First-principles data

Within GGA-PBEsol, Te replacing Ag (Te_Ag) in delafossite AgInO2 (25% Te substitution) (remark: doubtful: the cells may be in different spin or electronic states, so their differences needn't come from the stated change) is found to have a theoretical occupied-unoccupied gap of 0.000 eV. Within GGA-PBEsol, a neutral As vacancy (V_As) (8-fold site) in RbZn4As3 (P4/mmm) (periodic cell with 32 atoms) (remark: doubtful) is found to have a cell spin magnetic moment of 0.000 μ_B and a maximum spin magnetic moment on a single atom of 0.000 μ_B. A (001) slab of Cu7GaAl4 (P-1) (t_film = 12.6 Å) was studied in HSE06, where its theoretical energy band gap equals 0.00 eV. Within HSE06, a (110) slab of Sc2ZrZn (P4/mmm) (t_film = 4.5 Å) (remark: doubtful: it includes the strain energy of another functional's geometry) is found to have a surface formation energy of 1.24 J/m^2. B replacing C (B_C) (5-fold site) in CaC2-III (1-in-16 replacement) was studied in HSE06, where its theoretical max. energy gap near EF equals 1.699 eV, its theoretical occupied-unoccupied gap equals 1.699 eV, its cell spin magnetic moment equals 1 μ_B and its maximum spin magnetic moment on a single atom equals 0.371 μ_B. The (100) surface of InAl2P2Sb (Imm2) (12.3 Å film) was studied in r²SCAN, where its surface formation energy equals 0.64 J/m^2. Sr8TeSe5 (C2/m) was studied in GGA-PBEsol, where its atomic volume equals 34.4 A^3/atom. Within HSE06, a neutral Ga-on-Zr antisite (site 1 of 2) in Zr6GaAl (P-6m2) (48-atom cell, from the pure elements) (remark: doubtful: it includes the strain energy of another functional's geometry) is found to have a formation energy E_f of -0.36 eV. Within GGA-PBEsol, the (110) surface of YScInAl (F-43m) (10.0 Å film) is found to have an electronic DOS in a window of about ±0.2 eV centered on the Fermi energy of 0.682 states/eV per atom. Within HSE06, a (101) slab of Pd3Al (I4/mcm) (t_film = 4.4 Å) is found to have a vacuum work function of 4.95 eV. Ta4Nb3 (C2/m) was studied in r²SCAN, where its electronic DOS in a window of about ±0.4 eV centered on the Fermi energy equals 1.301 states/eV per atom. PdAu6In (Fmmm) was studied in r²SCAN, where its theoretical energy band gap equals 0.00 eV. Within LDA, Ba6Au3AsP2 (Immm) is found to have a theoretical energy band gap of 0.48 eV. Au replacing Ge (Au_Ge) in chalcopyrite CdGeAs2 (I-42d) (1-in-8 replacement) was studied in r2SCAN+D3(BJ), where its theoretical occupied-unoccupied gap equals 0.000 eV. The (10-10) surface of LaCoZn (P-62m) (18.2 Å film) was studied in HSE06 (remark: doubtful: it includes the strain energy of another functional's geometry), where its surface formation energy equals 1.04 J/m^2. CaLa2Zn3 (P4/mmm) was studied in PET-OMat-S (machine-learned potential), where its incompressibility equals 39 GPa. Within r²SCAN, In5Ga3P8 (Cm) is found to have a lattice parameter a of 7.022 Å, a lattice parameter b of 4.055 Å and a cell parameter along the c axis of 26.70 Å. Within GGA-PBEsol, Mg replacing Ti (Mg_Ti) in β′-TiCu4 (1-in-6 replacement) (remark: doubtful: it relaxed to a cell whose proportions differ from the given one's by over 8%) is found to have an electronic DOS in a window of about ±0.4 eV centered on the Fermi energy of 0.356 states/eV per atom. Within r²SCAN, a thin (0001)-oriented layer of Mn3Fe (~12 Å thick ({0001} of the parent hexagonal lattice), outermost Fe replaced by Co) is found to have a vacuum work function of 4.97 eV. Within r2SCAN+D3(BJ)-ATM, a neutral N vacancy (site 1 of 4) in Ti5NbC2N4 (P3m1) (48-atom cell) is found to have an electronic DOS in a window of about ±0.4 eV centered on the Fermi energy of 0.337 states/eV per atom. Within GGA-PBEsol, the (110) surface of Zr2AuAg (P4mm) (4.9 Å film) is found to have an electronic DOS in a window of about ±0.2 eV centered on the Fermi energy of 1.161 states/eV per atom. Within HSE06, Ca3Hg2P4 (C2/m) (remark: doubtful: the gap is so narrow that the bands may be inverted) is found to have a direction-averaged hole mass mh (harmonic mean) of 0.207 m_0. Neutral interstitial Na (Na_i) in Na2YAgI6 (R3) (periodic cell with 30 atoms) was studied in r²SCAN, where its maximum change in position of a host atom equals 2.129 Å. Within r2SCAN-L, FePdNi3 (P-1) is found to have an electronic DOS in a window of about ±0.4 eV centered on the Fermi energy of 0.899 states/eV per atom, an electron spin polarization in an energy window around EF of -63.40 % and a maximum spin magnetic moment on a single atom of 2.964 μ_B. Within LDA, SrPbZn2O2S2 (P3m1) is found to have a direction-averaged hole mass mh (harmonic mean) of 1.245 m_0. Pt2TeSe (P-6m2) was studied in mBEEF, where its atomic volume equals 19.5 A^3/atom. The (010) surface of Mg2CdZnO4 (Cm) (5.0 Å film) was studied in HSE06, where its surface formation energy equals 1.12 J/m^2. Nb2Mn3Al (P63/mmc) was studied in r²SCAN (remark: doubtful: it includes the strain energy of another functional's geometry), where its heat of formation equals -0.09 eV per atom. Y6Au4AlGa (I4/mmm) was studied in HSE06, where its theoretical energy band gap equals 0.00 eV. A neutral interstitial H atom (H_i) in SrGeP2O8 (C2/c) (48-site supercell, all Δμ = 0 relative to the elemental phases) was studied in r2SCAN+D3(BJ), where its formation energy E_f equals 2.35 eV. A (001) slab of VPt5Ni6 (Immm) (t_film = 16.9 Å) was studied in r²SCAN, where its vacuum work function equals 5.17 eV. NaLiZnTe2 (P3m1) was studied in PET-MAD-S 1.6+D3(BJ) (machine-learned potential), where its incompressibility equals 30 GPa.